Computed values

## MnCoAs in Pnma, reaction: uptake_N2
the RPA on a reaction (on r²SCAN's orbitals, with some energies from r²SCAN) results
remark: from its rivals
exothermicity of N$_{2}$ uptake (RPA): 0.51 eV per molecule

## ZrIr2Pt in P4/mmm, reaction: uptake_N2
the RPA on a reaction (on r²SCAN's orbitals, with some energies from r²SCAN) results
remark: from its rivals
exothermicity of N$_{2}$ uptake (RPA): 1.03 eV per molecule

## Sr$_{3}$ZnSn$_{3}$ in Imm2, reaction: uptake_N2
the RPA on a reaction (on r²SCAN's orbitals, with some energies from r²SCAN) results
remark: from its rivals
exothermicity of N$_{2}$ uptake (RPA): 0.57 eV per molecule